Formula; Symmetry; System; Method; Formation energy with Fermi level in mid gap [eV]
AgMg₂InSe₄; #8; N(Se), at (0.19, 0, 0.2) on Wyckoff site 2a, growth optimized to form this defect; r2SCAN+rVV10 with HSE06 band edges; 3.08